Calculated properties

In the lab, Al2Se3 (wurtzite, P63mc) at ambient pressure shows a band gap of 3.1 eV (298 K).
Q: What does evGW0@PBEsol give for Al<sub>2</sub>Se<sub>3</sub> in Pna2<sub>1</sub>, no. 33 (P = 1.5 GPa)?
A: The calculated bandgap energy is 1.75 eV.